compound & symmetry & method & ρ$_{calc}$ [g/cm3] & E$_{coh}$ [eV/atom] \\
\hline
Pb(OH)2·H2O & P4bm & r2SCAN+rVV10 & 5.83 & 3.65 \\